First-principles data

We ran r2SCAN+rVV10 on Al₂Te₄V (R3̄m, rhombohedral) and found that its modulus of rigidity is 18 GPa and its modulus of elasticity is 44 GPa.